{"compound": "In6P5As", "space_group": "Pm", "system": "Se substituting for As, 1 in 4", "method": "HSE06 hybrid DFT", "remark": "doubtful: it includes the strain energy of another functional's geometry", "substitutional energy [eV]": 0.22}
{"compound": "ordered Li3As0.5Sb0.5", "space_group": "#187", "system": "neutral vacancy on the Li sublattice (V_{Li}) (next to 3 Sb), 24-atom cell, from the pure elements", "method": "AM05", "remark": "doubtful: it includes the strain energy of another functional's geometry", "formation energy [eV]": 1.39}
{"compound": "Sr2CeIrO6", "space_group": "P21/c", "system": "(010) surface, 5.8 Å film", "method": "r2SCAN meta-GGA", "highest spin moment of any atom [μ_B]": 0.452}
{"compound": "KTlS (1 0 0) surface", "space_group": "#11", "system": "22.2 Å film", "method": "vdW-DF3-opt1", "remark": "doubtful: it includes the strain energy of another functional's geometry", "E_surf [J/m^2]": 0.26}
{"compound": "NaSrLaF6", "space_group": "#143", "system": "F-site O (O_{F}) (next to 8 F, 1 La, 1 Na and 2 Sr), 16.7% O", "method": "GW (G0W0 from HSE06)", "remark": "doubtful", "theoretical max. energy gap near EF [eV]": 5.888}
{"compound": "Pd2Al", "space_group": "Pnma", "system": "Au substituting for Pd (site 2 of 2), 1 in 16", "method": "PET-OMAD-S (machine-learned potential)", "substitutional energy [eV]": 0.55}
{"compound": "Ag2Zn2InGaS6", "space_group": "P1", "method": "r2SCAN meta-GGA", "energy at which optical absorption first reaches 10 per micrometre [eV]": 3.080, "589 nm reflectivity [%]": 21.02, "real part of the complex refractive index at 589 nm": 2.677, "k (589 nm)": 0.193, "real part of the complex refractive index at 193 nm": 2.440, "k (193 nm)": 1.585}
{"compound": "CoPt3Ni3", "system": "(010)-oriented film, about 7 Å thick (on the ordered crystal's own axes)", "method": "GGA-PBEsol", "lattice parameter along the a axis [Å]": 2.649, "length of lattice vector b [Å]": 18.59, "average nearest-neighbor distance [Å]": 2.480, "out-of-plane distance between the outermost atoms [Å]": 5.782}
{"compound": "Pt12Pd3Ga", "space_group": "#123", "system": "neutral vacancy on the Pt sublattice (V_{Pt}) (site 4 of 5), 32-atom cell, from the pure elements", "method": "GGA-PBEsol", "formation energy [eV]": 1.07}
{"compound": "V7Zn", "space_group": "#166", "system": "neutral vacancy on the vanadium sublattice (v_{V}) (next to 13 V and 1 Zn), 32-atom cell, Zn-rich", "method": "r2SCAN meta-GGA", "formation energy [eV]": 2.99}
{"compound": "Ti4N3", "space_group": "Cmmm", "system": "W substituting for Ti (5-fold site), 1 in 16", "method": "GGA-PBEsol", "near-Fermi-level density of states (DOS, window half-width ≈ 0.4 eV) [states/eV per atom]": 0.484}
{"compound": "ZrNbGa (1 0 0) surface", "space_group": "#129", "system": "3.8 Å film", "method": "r2SCAN+D3(BJ)-ATM", "work function Φ [eV]": 3.79}
{"compound": "Sc4PdAg3", "space_group": "#123", "method": "PET-OMat-S (machine-learned potential)", "Hill-averaged shear modulus GH [GPa]": 25.77, "VRH Young's modulus [GPa]": 70.12, "elastic modulus C11 [GPa]": 101.9, "elastic modulus C12 [GPa]": 73.45, "elastic modulus C13 [GPa]": 76.10, "elastic modulus C33 [GPa]": 98.83}
{"compound": "Ti6CuAl5", "space_group": "Cmmm", "system": "neutral Ti-on-Al antisite (site 2 of 3), 36-atom cell", "method": "r2SCAN meta-GGA", "near-Fermi-level density of states (DOS, window half-width ≈ 0.4 eV) [states/eV per atom]": 0.901}
{"compound": "Ir2In3 (0001) surface", "space_group": "#164", "system": "22.0 Å film", "method": "v2-sregTM", "theoretical electronic band gap [eV]": 0.00}
{"compound": "PtCoO2 delafossite", "system": "Co-site Ni (Ni_{Co}), 1 in 7", "method": "r2SCAN+rVV10", "substitutional energy [eV]": 0.68}